Calculated properties

- amorphous In-Ga-Zn oxide (In:Ga:Zn = 2:3:1), In atom (bonded to 5 O at 2.01 to 2.32 Å), defect-free, quenched sample 1: r2SCAN with semicore states (remark: such values missed their lab check, which had only other elements; a learned potential made the glass) C_Q (e²qQ/h) of ¹¹⁵In -233 MHz
- amorphous In-Ga-Zn-O (In:Ga:Zn = 10:1:1), In atom (bonded to 6 O; 2.92 Å from the defect) at interstitial H (charge -1; as a hydroxyl; nearest metals In at 2.6 Å, In at 2.7 Å, In at 2.7 Å, In at 2.8 Å and In at 2.9 Å): LAK on r2SCAN geometries (remark: such values missed their lab check, which had only other elements; a learned potential made the glass; it may ionize in a larger cell; metals trap two of the electrons, and in HSE06 such forms are almost never as stable as charge +1) C_Q (e²qQ/h) of ¹¹⁵In 282 MHz
- indium gallium oxide (amorphous, 3 In per 1 Ga), In atom (bonded to 6 O at 2.03 to 2.36 Å), non-defective cell, melt-quench realization 3: r2SCAN with semicore states (remark: such values missed their lab check, which had only other elements; a learned potential made the glass) C_Q (e²qQ/h) of ¹¹⁵In -386 MHz
- amorphous InGaZnO4 of low density (5.53 g/cm³), In atom (bonded to 6 O; 3.98 Å from the defect) at interstitial H (charge -1; as H on metal; nearest metals Zn at 1.6 Å, Zn at 1.7 Å, Zn at 2.9 Å, Zn at 3.1 Å and In at 3.3 Å): LAK on r2SCAN geometries (remark: such values missed their lab check, which had only other elements; a learned potential made the glass; usually not the lowest form at this charge) C_Q (e²qQ/h) of ¹¹⁵In -287 MHz
- amorphous In-Zn oxide (In:Zn = 5:1), In atom (with a share of the trapped electrons; neighbours O at 2.14, 2.16, 2.20 and 2.34 Å; nearest metal In at 3.08 Å; 3.84 Å from the defect) at interstitial H (charge -1; as a hydroxyl; nearest metals In at 2.7 Å, In at 2.8 Å, In at 2.8 Å, In at 2.8 Å and In at 2.9 Å): HSE06 on r2SCAN geometries (remark: such values missed their lab check, which had only other elements; a learned potential made the glass; metals trap two of the electrons, and in HSE06 such forms are almost never as stable as charge +1; includes a lasting rearrangement of the glass) C_Q (e²qQ/h) of ¹¹⁵In 163 MHz, EFG asymmetry parameter η 0.27
- indium gallium oxide (amorphous, 2 In per 1 Ga), In atom (bonded to 6 O; 3.99 Å from the defect) at an O vacancy (charge 0; the missing O was bonded to 1 In and 2 Ga; nearest metals Ga at 2.0 Å, In at 2.1 Å, Ga at 2.3 Å, In at 2.4 Å and In at 3.2 Å): HSE06 on r2SCAN geometries (remark: such values missed their lab check, which had only other elements; a learned potential made the glass) C_Q (e²qQ/h) of ¹¹⁵In -136 MHz
- amorphous In-Ga-Zn-O (In:Ga:Zn = 1:1:2), In atom (bonded to 5 O at 2.05 to 2.20 Å), non-defective cell, melt-quench realization 5: LAK on r2SCAN geometries (remark: such values missed their lab check, which had only other elements; a learned potential made the glass) C_Q (e²qQ/h) of ¹¹⁵In 384 MHz
- am-In$_{2}$O$_{3}$, In atom (neighbours O at 2.08, 2.11, 2.11, 2.15 and 2.21 Å; nearest metal In at 3.12 Å; 2.4 Å from the defect) at interstitial H (charge +1; as a hydroxyl; nearest metals In at 2.4 Å, In at 2.4 Å, In at 2.8 Å, In at 2.9 Å and In at 3.3 Å): LAK on r2SCAN geometries (remark: such values missed their lab check, which had only other elements; a learned potential made the glass) C_Q (e²qQ/h) of ¹¹⁵In 269 MHz, EFG asymmetry parameter η 0.54
- indium zinc oxide (amorphous, 1 In per 3 Zn), In atom (bonded to 6 O; 3.39 Å from the defect) at an O vacancy holding two H (charge 0; as two H on metals; the missing O was bonded to 1 In and 3 Zn; nearest metals Zn at 2.1 Å, Zn at 2.1 Å, Zn at 2.3 Å, In at 2.3 Å and Zn at 3.2 Å): DFT-r2SCAN (remark: such values missed their lab check, which had only other elements; a learned potential made the glass) C_Q (e²qQ/h) of ¹¹⁵In 114 MHz, EFG asymmetry parameter η 0.66
- amorphous In-Ga-Zn-O (In:Ga:Zn = 1:1:4), In atom (with a share of the trapped electrons; neighbours O at 2.06, 2.06, 2.12 and 2.23 Å; nearest metal Zn at 2.82 Å; 1.92 Å from the defect) at an O vacancy (charge 0; the missing O was bonded to 1 In and 3 Zn; nearest metals Zn at 1.5 Å, Zn at 1.7 Å, In at 1.9 Å, Zn at 2.5 Å and Zn at 3.6 Å): LAK on r2SCAN geometries (remark: such values missed their lab check, which had only other elements; a learned potential made the glass) C_Q (e²qQ/h) of ¹¹⁵In -199 MHz, EFG asymmetry parameter η 0.48
- amorphous In-Ga-Zn oxide (In:Ga:Zn = 3:1:2), In atom (with a share of the trapped electrons; neighbours O at 2.10, 2.19, 2.20 and 2.37 Å; nearest metal In at 2.96 Å; 2.75 Å from the defect) at interstitial H (charge -1; as a hydroxyl; nearest metals In at 2.7 Å, In at 2.8 Å, In at 2.8 Å, Ga at 2.9 Å and Zn at 3.3 Å): HSE06 on r2SCAN geometries (remark: such values missed their lab check, which had only other elements; a learned potential made the glass; it may ionize in a larger cell; metals trap two of the electrons, and in HSE06 such forms are almost never as stable as charge +1) C_Q (e²qQ/h) of ¹¹⁵In 269 MHz, EFG asymmetry parameter η 0.63
- amorphous In-Ga-Zn-O (In:Ga:Zn = 4:1:1), In atom (neighbours O at 2.10, 2.11, 2.13, 2.16 and 2.19 Å; nearest metal Zn at 3.06 Å; 2.42 Å from the defect) at an O vacancy (charge +2; the missing O was bonded to 3 In and 1 Zn; nearest metals In at 2.4 Å, In at 2.6 Å, Zn at 2.6 Å, In at 2.7 Å and In at 3.3 Å): DFT-r2SCAN (remark: such values missed their lab check, which had only other elements; a learned potential made the glass; the sign means little, as η is near 1) C_Q (e²qQ/h) of ¹¹⁵In 227 MHz, EFG asymmetry parameter η 0.90